Simulation summary

1. bare α-Al2O3(0001), surface Al atom (bonded to H and 3 O; 0.6 Å above the adsorbate-free surface's top heavy atom; one of 2 alike) beside reacted SiH2 (split into Si (on O) and 2 × H (on Al)), coverage 0.73 per nm²: PBEsol ΔSCF on r2SCAN+rVV10 geometries (remark: its lab check passed, but had no case like this; other products may be lower) Al 2p3/2 core-level shift with respect to the substrate line -0.75 eV